Computed values

When wurtzite Zn0.67Mg0.33O with Be on 16.7% of the cation sites (stress-free, one quasi-random Zn24Mg16Be8O48 cell) is calculated with r2SCAN+rVV10 (remark: not checked against measurements), the v_L along c at constant D is 7.27 km/s.
We ran r2SCAN+rVV10 on a bilayer of MoSSe (Se-Mo-S from the bottom) on MoSSe (S-Mo-Se from the bottom) with its upper layer shifted 1/6 of the cell's long diagonal from AbA AcA stacking (sites lettered from the bottom, anions in capitals, AbA BaB is at 1/3) (remark: not checked against measurements) and found that its total energy minus that of the AbA BaB stacking sequence is 43.78 meV per unit cell and its d_int (distance between the layers' facing atomic planes) is 3.618 angstrom.
We ran PW6B95-D3(BJ) on a saddle from the learned potential OrbMol-v2 on the gas-phase ligand exchange Cu(acac)2 + AlCl3 → Cu(acac)Cl + Al(acac)Cl2 (acac: acetylacetonate) (remark: not checked against measurements; DFT didn't confirm this saddle) and found that its electronic energy of the doublet transition state relative to the separated reactants is -130.5 kJ/mol.
When an isolated neutral Ar–Ag atom pair (zero of energy at infinitely separated atoms, lowest electronic state obtained) is calculated with scalar-relativistic PBE0 (remark: not checked against measurements), the interatomic potential energy U(r) at r = 0.6 Å is 887.3 eV, the interatomic potential energy U(r) at r = 0.7 Å is 530.2 eV, the interatomic potential energy U(r) at r = 0.8 Å is 314.1 eV, the interatomic potential energy U(r) at r = 0.9 Å is 191.9 eV, the interatomic potential energy U(r) at r = 1 Å is 121.8 eV and the interatomic potential energy U(r) at r = 1.1 Å is 79.82 eV.